{"compound": "LaMgPH2", "space_group": "P4mm", "method": "r2SCAN meta-GGA", "energy above hull [meV/atom]": 74, "cohesive energy [eV/atom]": 3.57, "density [g/cm³]": 3.75}
{"compound": "Cs2LiGaCl6", "space_group": "P-3m1", "method": "r2SCAN+rVV10", "energy above hull [meV/atom]": 0.0, "cohesive energy [eV/atom]": 3.41, "density [g/cm³]": 3.49}
{"compound": "K3NaIn2Br6", "space_group": "C2/m", "method": "r2SCAN+rVV10 shifted to the HSE06 gap", "refractive index at long wavelengths": 1.87, "electronic permittivity": 3.49, "refractive index at 589 nm": 1.94, "birefringence at long wavelengths": 0.014, "birefringence at 589 nm": 0.011, "Abbe number": 17}
{"compound": "ZrSiAs", "space_group": "Pnma", "method": "r2SCAN meta-GGA", "field gradient Vzz (Zr) [×10²¹ V/m²]": 3.53, "field gradient's asymmetry (Zr)": 0.87, "quadrupole coupling size (Zr) [MHz]": 15.0, "highest NQR line (Zr) [MHz]": 4.06, "field gradient Vzz (Si) [×10²¹ V/m²]": -6.15, "field gradient's asymmetry (Si)": 0.15}